{"compound": "FeCuSb₂Te₂", "space_group": "Pmc2₁, No. 26", "method": "r2SCAN meta-GGA", "remark": "not the ground state", "magnetization M [μB/atom]": 0.49}
{"compound": "TiAu₂Ga", "space_group": "P4/mmm, No. 123", "method": "PBEsol+SOC", "magnetization M [μB/atom]": 0.19}
{"compound": "MgSc3Fe2", "space_group": "P4/mmm", "system": "(110) surface, 8.8 Å film", "method": "HSE06 hybrid DFT", "magnetization M [μB/atom]": 0.56}
{"compound": "V3C", "space_group": "Pmmn", "system": "(100) surface, 6.2 Å film", "method": "DFT-LDA", "magnetization M [μB/atom]": 0.25}